Calculated properties

r2SCAN+rVV10 with HSE06 band edges predicts that the HfO2(001) (Pbca)/rhombohedral B(01-12) interface has a ΔEv (HfO2 relative to B) of -3.67 eV and a ΔEc (HfO2 relative to B) of 0.28 eV. r2SCAN+rVV10 with HSE06 band edges gives F-43m CdS(110) on C2/m AlWO4(20-1) a ΔEv (CdS relative to AlWO4) of 1.26 eV and a ΔEc (CdS relative to AlWO4) of 1.04 eV. r2SCAN+rVV10 with HSE06 band edges predicts that the hexagonal GaN(10-10)/trigonal La2O2Se(01-11) interface has a ΔEv (GaN relative to La2O2Se) of -0.80 eV and a ΔEc (GaN relative to La2O2Se) of -0.86 eV. r2SCAN+rVV10 with HSE06 band edges predicts that P63mc CdS(0001)A on P-3m1 Ge2As2Te5(0001) has a ΔEv (CdS relative to Ge2As2Te5) of -0.77 eV and a ΔEc (CdS relative to Ge2As2Te5) of 0.97 eV. r2SCAN+rVV10 with HSE06 band edges predicts that the orthorhombic AlInN2(100) [wurtzite (11-20)]/rhombohedral CaSnF6(01-12) interface has a ΔEv (AlInN2 relative to CaSnF6) of 4.41 eV and a ΔEc (AlInN2 relative to CaSnF6) of -1.05 eV. r2SCAN+rVV10 with HSE06 band edges gives C2/m HgCdO2(100) on F-43m BeS(110) a ΔEv (HgCdO2 relative to BeS) of -0.18 eV and a ΔEc (HgCdO2 relative to BeS) of -2.40 eV. r2SCAN+rVV10 with HSE06 band edges gives the scheelite-type CaZnF4(101)/rhombohedral LiRhO2(0001) interface a ΔEv (CaZnF4 relative to LiRhO2) of -4.61 eV and a ΔEc (CaZnF4 relative to LiRhO2) of -0.17 eV. r2SCAN+rVV10 with HSE06 band edges predicts that the cubic InP(110)/SiO2(100) (I-42d) interface has a ΔEv (InP relative to SiO2) of 3.95 eV and a ΔEc (InP relative to SiO2) of -2.49 eV. r2SCAN+rVV10 with HSE06 band edges predicts that the cubic InAs(110)/orthorhombic CaH2(001) interface has a ΔEv (InAs relative to CaH2) of 1.93 eV and a ΔEc (InAs relative to CaH2) of -1.91 eV. r2SCAN+rVV10 with HSE06 band edges predicts that the tetragonal MgSiAs2(110)/tetragonal AgGaSe2(110) interface (remark: not checked against measurements) has a ΔEv (MgSiAs2 relative to AgGaSe2) of 0.19 eV and a ΔEc (MgSiAs2 relative to AgGaSe2) of 0.55 eV. Experiment gives the interface of GaN with HfO2 a valence band offset of 0.5 eV (GaN's edge is the higher, ALD HfO2, XPS). Experiment gives the interface of HfO2 with GaN a conduction band offset of 0.5 eV (in size). r2SCAN+rVV10 with HSE06 band edges gives the t-HfO2(100)/cubic GaN(110) interface a ΔEv (HfO2 relative to GaN) of -1.29 eV and a ΔEc (HfO2 relative to GaN) of 2.01 eV. r2SCAN+rVV10 with HSE06 band edges gives the rhombohedral Sr2NBr(0001)/NaCl-type TbN(100) interface (remark: 4f levels left out) a ΔEv (Sr2NBr relative to TbN) of -1.84 eV and a ΔEc (Sr2NBr relative to TbN) of 0.31 eV.